Computed values

HSE06@PBE predicts that anatase-type ZrO2(1 0 0) (8.1 Å film) has an electron affinity χ of 2.23 eV. Experimentally, ZrO2 (phase not stated) has an electron affinity of 2.5 eV. WC gives the (11-20) surface of w-BN (space group P63mc) (8.9 Å film) an electron affinity χ of 2.89 eV. In the lab, BN (cubic, F-43m) shows an electron affinity of -0.3 eV. WC gives the (100) surface of GeSi2C2Sn (space group I-4m2) (3.5 Å film) an electron affinity χ of 3.66 eV. PBE+D3(BJ) gives CuP2(0 0 1) (space group P21/c, monoclinic) (7.0 Å film) an electron affinity χ of 5.27 eV. HSE06@PBE predicts that YSeH(11-20) (space group P-6m2, hexagonal) (9.5 Å film) has an electron affinity χ of 2.73 eV. DFT-LDA gives a sheet of LiSbO2 (space group P4mm, tetragonal) (1 layer) (remark: doubtful) an electron affinity χ of 3.31 eV. PBE+rVV10L predicts that the (110) surface of NaLaO2 (space group I41/amd) (6.8 Å film) has an electron affinity χ of 1.86 eV. DFT (PBE) gives HfSiTe4(1 1 0) (space group Cmc21, orthorhombic) (3.8 Å film) an electron affinity χ of 3.67 eV. HSE06@PBE predicts that sphalerite-type CdTe(1 1 0) (9.4 Å film) has an electron affinity χ of 3.73 eV. When CdTe (cubic, F-43m) is measured, the electron affinity is 4.28 eV. DFT (PBEsol) gives ordered AlP0.6As0.4(11-20) (space group R3m, rhombohedral) (3.9 Å film) an electron affinity χ of 3.83 eV. DFT (PBE) predicts that AgInTe2(1 0 0) (space group P-421m, tetragonal) (14.7 Å film) has an electron affinity χ of 4.27 eV. DFT (PBEsol) predicts that the (11-20) surface of InGaAl2N4 (space group P3m1) (6.5 Å film) has an electron affinity χ of 4.16 eV. DFT (PBE) predicts that the (100) surface of In2SeS (space group Pmn21) (6.1 Å film) has an electron affinity χ of 4.57 eV. PBEsol+D3(BJ) gives a sheet of ZnPS3 (space group C2/m, monoclinic) (2 layers) an electron affinity χ of 3.94 eV. HSE06@PBE predicts that a sheet of Ga2SeS (space group R3m) (2 layers) (remark: doubtful) has an electron affinity χ of 3.50 eV. TPSS gives beta-AlLi5O4(0 1 0) (6.4 Å film) an electron affinity χ of 1.43 eV.